First-principles data

| Formula | Symmetry | Method | Result |
|---|---|---|---|
| NaTi2O4 | P1 | r²SCAN+U | heat of formation -2.97 eV per atom |
| LaThTe2Cl3 | Cmcm, #63 | HSE06 | calculated smallest direct gap 1.22 eV |
| BaSrI4 (barium strontium iodide) | P2/m, #10 | HSEsol | calculated electronic band gap 4.52 eV |
| Ca6NiZnSn intermetallic | Immm, #71 | r2SCAN | V/N 29.4 A^3/atom |
| Co3Zn2 | P41212 | r2SCAN | magnetic moment per atom 1.00 μB per atom |
| Na5AuBi2 intermetallic | Pmm2, #25 | r²SCAN+rVV10 | V/N 29.6 A^3/atom |
| Li8O(BO3)2 | P-1, #2 | HSE06 | calculated smallest direct gap 6.30 eV |
| BaAl2O4 (barium aluminum oxide) | P6_322, #182 | r²SCAN+U, at the excited state's structure | energy separation from the Eu²⁺ 5d level up to the CBM 0.45 eV |
| ScHfTi2N5 (scandium hafnium titanium nitride) | Cm, #8 | r2SCAN | magnetic moment per atom 0.00 μB per atom |
| BaIrSbF | P4/mmm, #123 | r2SCAN | shear modulus G 36 GPa; elastic modulus (E) 93 GPa |
| Fe2VS3 (iron vanadium sulfide) | C2/c, #15 | r2SCAN | heat of formation -0.72 eV per atom |
| FeNbV2O8 (iron niobium vanadium oxide) | P2/m, #10 | r²SCAN+U | heat of formation -2.44 eV per atom |